| formula | space group | system | theory | energy of Co²⁺'s ⁴T1(F) band [eV] | energy of Co²⁺'s ⁴T1(P) band [eV] |
|---|---|---|---|---|---|
| Zn2MgS3 | Fdd2 | - | NEVPT2 | 0.831 | 2.35 |
| InMgAgSe3 | I-42d | - | NEVPT2 | 0.74 | 2.30 |
| ZnMg4Se5 | R3m | - | NEVPT2 | 0.743 | 2.31 |
| sphalerite zinc(II) selenide | - | - | NEVPT2 | 0.781 | 2.32 |
| ZnMgS2 | P-4m2 | ion: Co2+, site: Mg | NEVPT2 | 0.812 | 2.35 |
| ZnCd3S4 | P-43m | - | NEVPT2 | 0.722 | 2.27 |
| Cd2HgTe2Se | Cmc21 | - | NEVPT2 | 0.609 | 2.22 |
| SnMgP2 | I-42d | - | NEVPT2 | 0.964 | 2.40 |
| InZnAgTe3 | Cm | - | NEVPT2 | 0.698 | 2.26 |
| Zn2HgS3 | Imm2 | - | NEVPT2 | 0.817 | 2.34 |
| BeCdSe2 | I-42d | - | NEVPT2 | 0.715 | 2.30 |
| Zn3MgTe4 | I-42m | - | NEVPT2 | 0.732 | 2.28 |